At the r²SCAN level, triclinic Mg2CrN3 in P-1 shows a B0 of 146 GPa.
According to r2SCAN+rVV10, KSr2Ni5Ge5 in P4/nmm has a B0 of 34 GPa.
At the r²SCAN level, tetragonal SrAl3Ge in P4/mmm shows a B0 of 52 GPa.
At the r²SCAN level, tetragonal SrHg4O5 in I4/m shows a B0 of 99 GPa.
At the r²SCAN level, orthorhombic Y2Ni2Sn in Immm shows a B0 of 97 GPa.
According to r2SCAN+rVV10, hexagonal Rb2Hf3Te7 in P63/m has a B0 of 24 GPa.
According to r²SCAN, Ba2SrCa2Si2N6 in C2/c has a B0 of 91 GPa.
According to r2SCAN+U, monoclinic Al3VO6 in C2 has a B0 of 246 GPa.